Computed values

With HISS, we obtain for interstitial O near the interface of SiO2 on Si(111) (5.6 Å into the amorphous SiO2 from interface 2, bonded to 2 Si at charge 0, bonded to 2 Si at charge -2, Fermi level at the VBM of Si, against O2 molecules) (remark: one site in one model; the defect moves or rebonds away from this site; its depth differs with its charge; not checked against measurements) a formation energy for a defect charge of -2 of 1.99 eV.
Calculations on CCH2CHCCCHCHC on Ir(100) with r²SCAN+rVV10//rev-vdW-DF2 (remark: the same calculation in rev-vdW-DF2 missed its lab check) yield a ΔEf [CH4(g)/H2(g) reference] of 7.29 eV.
With HSE, we obtain for C_i near SiO2/4H-SiC on the polar (0001) and (0001̄) faces (model 3) (0.9 Å into the amorphous SiO2 from interface 1, the Si face, (0001), of 4H-SiC against SiO2, bonded to 1 C + 1 H at charge +2, bonded to 1 C + 1 H + 1 Si at charge -2, Fermi level at the VBM of 4H-SiC, against graphite) (remark: one site in one model; the defect moves or rebonds away from this site; not checked against measurements) a formation energy for a defect charge of +2 of -0.07 eV, a formation energy for a defect charge of +1 of 0.34 eV, a formation energy for a defect charge of 0 of 1.33 eV, a formation energy for a defect charge of -1 of 4.80 eV and a formation energy for a defect charge of -2 of 8.61 eV.
Calculations on extra O atom at an interstitial site near the amorphous HfO2/amorphous InGaZn4O7 interface (z = 1.0 Å into a-InGaZn4O7 (z = 0 at interface 2), nearest bonded atoms 2 O at q = +2, 2 Hf and 1 Zn at q = -2, εF = ε_VBM of a-InGaZn4O7, μ set by molecular O2) with HISS (remark: one site in one model; includes a wider rearrangement of the stack; not converged with the cell's size; its depth differs with its charge; not checked against measurements) yield a formation energy for a defect charge of -2 of 5.67 eV.
Calculations on an Al vacancy near the interface of SiO2 on the polar faces of Al0.25Ga0.75N (3.9 Å into the Al0.25Ga0.75N from interface 2, the N face, (000-1), of Al0.25Ga0.75N against SiO2, at a site bonded to 4 N, Fermi level at the VBM of Al0.25Ga0.75N, against fcc Al) with r²SCAN (remark: one site in one model; a broken-symmetry spin state; not checked against measurements) yield a formation energy for a defect charge of +1 of 9.10 eV.
With RPBE//rev-vdW-DF2, we obtain for SiH3/CoSi2(111) (Si-terminated) with 3.4 EtCp/nm² preadsorbed (A = 1.49 nm²) (remark: the same calculation in rev-vdW-DF2 missed its lab check on clean surfaces; the surface itself rearranges; the layer has a lower arrangement that the search missed) a ΔEf [SiH4(g)/H2(g) reference] of -0.97 eV.
Calculations on SiH2I adsorbed on Co/Si-terminated CoSi(100) precovered with 4.3 PF3 per nm² (1.17 nm² cell) with optB88-vdW//rev-vdW-DF2 (remark: the same calculation in rev-vdW-DF2 missed its lab check on clean surfaces) yield an E_form (ref. SiH4(g), HI(g), H2(g)) of -1.61 eV and a shift in adsorption energy vs. the clean surface (positive if weaker) of 0.93 eV.
Calculations on an oxygen vacancy close to the interface between amorphous Al2O3 and (-201) β-Ga2O3 (3.4 Å into the amorphous Al2O3 from interface 1, at a site bonded to 3 Al, Fermi level at the VBM of β-Ga2O3, against O2 molecules) with r²SCAN (remark: one site in one model; not checked against measurements) yield a formation energy for a defect charge of +1 of 3.23 eV and a formation energy for a defect charge of 0 of 6.09 eV.
Calculations on an O vacancy near the interface of HfO2 on Ga-terminated GaAs(001) (3.5 Å into the amorphous HfO2 from interface 2, the lower cation-terminated (001) face of GaAs against HfO2, at a site bonded to 2 Hf, Fermi level at the VBM of GaAs, against O2 molecules) with HISS (remark: one site in one model; includes a wider rearrangement of the stack; the defect moves or rebonds away from this site; a lower structure may be missing; not checked against measurements) yield a formation energy for a defect charge of +2 of 1.78 eV.
With HISS, we obtain for interstitial H near the interface of SiO2 on GaN(1-100) (2.9 Å into the amorphous SiO2 from interface 2, bonded to 1 O at charge +1, bonded to 2 Ga at charge -1, Fermi level at the VBM of GaN, against H2 molecules) (remark: one site in one model; not checked against measurements) a formation energy for a defect charge of 0 of 2.27 eV.
With HSE, we obtain for extra O atom at an interstitial site near the amorphous ZrO2/amorphous Al2O3 interface (1.2 Å into the amorphous Al2O3 from interface 2, bonded to 1 Al + 1 O + 1 Zr at charge 0, bonded to 2 Al + 1 Zr at charge -2, Fermi level at the VBM of amorphous ZrO2, against O2 molecules) (remark: one site in one model; not checked against measurements) a formation energy for a defect charge of 0 of 0.60 eV and a formation energy for a defect charge of -1 of 3.20 eV.
Calculations on atomic Si adsorbed on Si-terminated Mo3Si(110) precovered with 17.7 F per nm² (A = 1.35 nm²) with optB88-vdW//rev-vdW-DF2 (remark: the same calculation in rev-vdW-DF2 missed its lab check on clean surfaces; the surface itself rearranges; the layer rearranges into a higher form than its reference, and a lower one may exist; an adsorbed state may be short-lived) yield a ΔEf [SiH4(g)/H2(g) reference] of 2.63 eV and a shift in adsorption energy vs. the clean surface (positive if weaker) of 3.02 eV.
With optB88-vdW//rev-vdW-DF2, we obtain for CH on C-precovered Rh(211) (5.6 C/nm²) (A = 1.07 nm²) (remark: the same calculation in rev-vdW-DF2 missed its lab check on clean surfaces; the layer rearranges into a lower form than its reference) a ΔEf [CH4(g)/H2(g) reference] of 0.77 eV and a shift in adsorption energy vs. the clean surface (positive if weaker) of 0.12 eV.
With RPBE//rev-vdW-DF2, we obtain for AlCpCl adsorbed on Al-terminated NiAl(100) (remark: the same calculation in rev-vdW-DF2 missed its lab check; an adsorbate's ring lies on the surface, and has nearly left its metal) a formation energy referenced to solid Al and gas-phase CH4, HCl and H2 of 4.35 eV.
With HSE06+D3(BJ), we obtain for V_W in the near-interface region of amorphous HfO2 on a WSe2 monolayer (3.2 Å into the monolayer WSe2 from interface 1, at a site bonded to 6 Se, Fermi level at the VBM of monolayer WSe2, against bcc W) (remark: one site in one model; the defect moves or rebonds away from this site; not converged with the cell's size; a hybrid's energy for a metal is a doubtful reference; not checked against measurements) a formation energy for a defect charge of +3 of 4.76 eV.
With HISS, we obtain for near-interface Ge_Hf in an a-HfO2/a-SiO2 stack (0.1 Å into the amorphous HfO2 from interface 2, at a site bonded to 7 O, Fermi level at the VBM of amorphous HfO2, against Ge and hcp Hf) (remark: one site in one model; a hybrid's energy for a metal is a doubtful reference; not checked against measurements) a formation energy for a defect charge of 0 of 6.85 eV and a formation energy for a defect charge of -1 of 11.15 eV.
Calculations on In on P's site near the interface of Al2O3 on In-terminated InP(001) (7.8 Å into the InP from interface 2, the lower cation-terminated (001) face of InP against Al2O3, at a site bonded to 4 In, Fermi level at the VBM of InP, against tetragonal In and black P) with r²SCAN (remark: one site in one model; includes a wider rearrangement of the stack; not checked against measurements) yield a formation energy for a defect charge of +3 of 2.46 eV.
With RPBE//rev-vdW-DF2, we obtain for cyclo[CH(SiCl)CHCHCHCH] adsorbed on Si-terminated Mo5Si3(110) (remark: the same calculation in rev-vdW-DF2 missed its lab check) an E_f (vs. HCl(g), SiH4(g), CH4(g), H2(g)) of 5.32 eV.
With optB88-vdW//rev-vdW-DF2, we obtain for Al(CH3)2 adsorbed on the CH3-precovered Al-terminated RuAl(100) surface (6.5 CH3/nm²) (A = 1.07 nm²) (remark: the same calculation in rev-vdW-DF2 missed its lab check on clean surfaces; the layer rearranges into a higher form than its reference, and a lower one may exist; an adsorbed state may be short-lived) an E_form (ref. Al(s), CH4(g), H2(g)) of 1.35 eV and a shift in adsorption energy vs. the clean surface (positive if weaker) of 0.65 eV.
Calculations on SiH2Cl on NbSi2(10-12) with Si termination and an Nb precoverage of 16.9 per nm² (A = 1.53 nm²) with r²SCAN+rVV10//rev-vdW-DF2 (remark: the same calculation in rev-vdW-DF2 missed its lab check on clean surfaces; the surface itself rearranges; the layer rearranges into a lower form than its reference; an adsorbed state may be short-lived; the layer is metastable) yield an E_form (ref. SiH4(g), HCl(g), H2(g)) of -3.19 eV and a shift in adsorption energy vs. the clean surface (positive if weaker) of -1.34 eV.
Calculations on Zr(cyclo[C(CH2)CHCHCHCH]) adsorbed on Al-terminated D023-ZrAl3(110) with optB88-vdW//rev-vdW-DF2 (remark: the same calculation in rev-vdW-DF2 missed its lab check) yield an E_form (ref. Zr(s), CH4(g), H2(g)) of 4.42 eV.
With r²SCAN+rVV10//rev-vdW-DF2, we obtain for Cu(cyclo[CCHCHCHCH]) adsorbed on Al/Cu-terminated θ-CuAl2(101) (remark: the same calculation in rev-vdW-DF2 missed its lab check) an E_form (ref. Cu(s), CH4(g), H2(g)) of 6.54 eV.
With r²SCAN+rVV10//rev-vdW-DF2, we obtain for CH3CH2O adsorbed on Ru(0001) precovered with 9.8 O per nm² (1.02 nm² cell) (remark: the same calculation in rev-vdW-DF2 missed its lab check on clean surfaces) an E_form (ref. CH4(g), H2O(g), H2(g)) of 1.08 eV and a shift in adsorption energy vs. the clean surface (positive if weaker) of 0.35 eV.
Calculations on a vacant oxygen site near the boundary between the Al2O3 overlayer and gallium-terminated GaAs(001) (1.3 Å into the amorphous Al2O3 from interface 2, the lower cation-terminated (001) face of GaAs against Al2O3, at a site bonded to 2 Al + 1 Ga, Fermi level at the VBM of GaAs, against O2 molecules) with HSE (remark: one site in one model; not checked against measurements) yield a formation energy for a defect charge of +1 of 3.69 eV and a formation energy for a defect charge of 0 of 4.42 eV.
With HSE, we obtain for oxygen vacancy near the HfO2/GaN(0001) interface (interface 1 between GaN (Ga face, (0001)) and amorphous HfO2, 3.0 Å into the HfO2, 3 Hf nearest neighbours, EF at VBM (GaN), with respect to O2 molecules) (remark: one site in one model; the defect moves or rebonds away from this site; a lower structure may be missing; not checked against measurements) a formation energy for a defect charge of +2 of -2.00 eV.
With rev-vdW-DF2, we obtain for RhCl2(ads) on (Al,Rh)-terminated RhAl(110) with I preadsorbed at 4.9 nm⁻² (A = 1.01 nm²) (remark: this method missed its lab check on clean surfaces) an E_form (ref. Rh(s), HCl(g), H2(g)) of -0.68 eV and a shift in adsorption energy vs. the clean surface (positive if weaker) of 0.96 eV.
With HSE, we obtain for an As vacancy close to the interface between Al2O3 and the As-terminated In0.5Ga0.5As(001) surface (1.1 Å into the In0.5Ga0.5As from interface 1, the upper As-terminated (001) face of In0.5Ga0.5As against Al2O3, at a site bonded to 1 Al + 1 Ga + 1 In, Fermi level at the VBM of In0.5Ga0.5As, against grey As) (remark: one site in one model; a charge may be bound only by the small cell; not checked against measurements) a formation energy for a defect charge of 0 of 1.57 eV.
With RPBE//rev-vdW-DF2, we obtain for AlH(N(CH3)2) adsorbed on Al/Cu-terminated η2-CuAl(001) (axes b < c < a) (remark: the same calculation in rev-vdW-DF2 missed its lab check) a formation energy referenced to solid Al and gas-phase CH4, NH3 and H2 of 1.43 eV.
Calculations on interstitial H near the interface of SiO2 on relaxed Si0.25Ge0.75(001) (1.0 Å into the amorphous SiO2 from interface 2, bonded to 1 Ge + 1 Si at charge +1, bonded to 1 Si at charge -1, Fermi level at the VBM of Si0.25Ge0.75, against H2 molecules) with HISS (remark: one site in one model; not checked against measurements) yield a formation energy for a defect charge of +1 of 0.82 eV and a formation energy for a defect charge of 0 of 1.58 eV.
Calculations on CCHCHCC on Si/Ti-terminated Ti5Si3(0001) with optB88-vdW//rev-vdW-DF2 (remark: the same calculation in rev-vdW-DF2 missed its lab check) yield a ΔEf [CH4(g)/H2(g) reference] of 5.21 eV.
With optB88-vdW//rev-vdW-DF2, we obtain for an adsorbed H atom on the Si-terminated NiSi2(111) surface precovered with 9.5 Cl atoms/nm² (A = 1.15 nm²) (remark: the same calculation in rev-vdW-DF2 missed its lab check on clean surfaces; the surface itself rearranges) a formation energy with H2(g) as the reference state of -0.11 eV and a shift in adsorption energy vs. the clean surface (positive if weaker) of 0.19 eV.
With RPBE//rev-vdW-DF2, we obtain for atomic Ni adsorbate on the Ni2Al3(10-11) surface with Al termination (remark: the same calculation in rev-vdW-DF2 missed its lab check; a site beneath the surface is lower) a formation energy referenced to solid Ni of -0.20 eV.